Task: estimate the G0W0 from r2SCAN result for the zinc beryllium sulfide Zn3Be2S5 [Cm] (start: r²SCAN, carriers: electrons).
Answer: minimum eigenvalue of the G0W0 electron effective mass tensor 0.27 mₑ, electron effective mass m* from one-shot GW along the axis of largest mass 1.11 mₑ, assured electron DOS mass mde from one-shot GW 0.47 mₑ, electron complexity factor (G0W0) 1.2 and assured Nv*K* for electrons from one-shot GW 1.2

Task: estimate the G0W0 from r2SCAN result for Hg2GeTe4 [I-42m] (start: r²SCAN, carriers: electrons).
Answer: minimum eigenvalue of the G0W0 electron effective mass tensor 0.10 mₑ, electron effective mass m* from one-shot GW along the axis of largest mass 0.26 mₑ, assured electron DOS mass mde from one-shot GW 0.13 mₑ, electron complexity factor (G0W0) 1 and assured Nv*K* for electrons from one-shot GW 1

Q: What does G0W0 from r2SCAN give for the zinc gallium tin arsenide ZnGa2SnAs4 [I-4] (start: r²SCAN, carriers: electrons)?
A: The minimum eigenvalue of the G0W0 electron effective mass tensor is 0.05 mₑ, the electron effective mass m* from one-shot GW along the axis of largest mass is 0.06 mₑ, the assured electron DOS mass mde from one-shot GW is 0.05 mₑ, the electron complexity factor (G0W0) is 0.9 and the assured Nv*K* for electrons from one-shot GW is 0.9.

Q: What does G0W0 from r2SCAN give for the cesium palladium platinum selenide Cs2Pd3PtSe6 [R-3m] (start: r²SCAN, carriers: electrons)?
A: The minimum eigenvalue of the G0W0 electron effective mass tensor is 0.56 mₑ, the electron effective mass m* from one-shot GW along the axis of largest mass is 1.84 mₑ, the assured electron DOS mass mde from one-shot GW is 2.21 mₑ, the electron complexity factor (G0W0) is 5.3 and the assured Nv*K* for electrons from one-shot GW is 5.3.

Task: estimate the G0W0 from r2SCAN result for Cd3Ga2As2Se2S [Imm2] (start: r²SCAN, carriers: electrons).
Answer: minimum eigenvalue of the G0W0 electron effective mass tensor 0.09 mₑ, electron effective mass m* from one-shot GW along the axis of largest mass 0.10 mₑ, conduction-band density of states mass from G₀W₀ 0.09 mₑ, assured electron DOS mass mde from one-shot GW 0.09 mₑ, electron complexity factor (G0W0) 0.9 and assured Nv*K* for electrons from one-shot GW 0.9

Task: estimate the G0W0 from r2SCAN result for the calcium hafnium tin nitride Ca2HfSnN4 [R-3m] (start: r²SCAN, carriers: electrons).
Answer: minimum eigenvalue of the G0W0 electron effective mass tensor 0.41 mₑ, electron effective mass m* from one-shot GW along the axis of largest mass 0.85 mₑ, assured electron DOS mass mde from one-shot GW 1.29 mₑ, electron complexity factor (G0W0) 4.2 and assured Nv*K* for electrons from one-shot GW 4.2

Q: What does G0W0 from r2SCAN give for Ag2Hg5GeS8 [I-4m2] (start: r²SCAN, carriers: electrons)?
A: The minimum eigenvalue of the G0W0 electron effective mass tensor is 0.14 mₑ, the electron effective mass m* from one-shot GW along the axis of largest mass is 0.15 mₑ, the assured electron DOS mass mde from one-shot GW is 0.13 mₑ, the electron complexity factor (G0W0) is 0.9 and the assured Nv*K* for electrons from one-shot GW is 0.9.

Task: estimate the G0W0 from r2SCAN result for CdGeS [Imm2] (start: r²SCAN, carriers: electrons).
Answer: minimum eigenvalue of the G0W0 electron effective mass tensor 0.10 mₑ, electron effective mass m* from one-shot GW along the axis of largest mass 0.12 mₑ, assured electron DOS mass mde from one-shot GW 0.10 mₑ, electron complexity factor (G0W0) 0.9 and assured Nv*K* for electrons from one-shot GW 0.9